DFT results

Si-O bond breaking by H₃PO₄(aq) plus H₃O⁺(aq) in SiO₂ modeled as a Si(OSiH₃)F₂-OSiH₃ cluster, associative mechanism, 3 additional explicit waters, preformed etchant complex at 1 mol/L by ωB97M-V/C-PCM//B3LYP-D4 (remark: this method missed its lab check) => Gibbs free energy of the product complex relative to the separated reactants at 25 °C 56.5 kJ mol⁻¹
the aqueous cleavage of the Si-O bond of Si(OSiH3)(OH)2-OH (a cluster model of SiO2) by water, 3 further explicit waters, in pure water, associative path by r2SCAN-D4/SMD//B3LYP-D4 (remark: this method missed its lab check) => Gibbs free energy of the product complex relative to the separated reactants at 25 °C 4.0 kJ mol⁻¹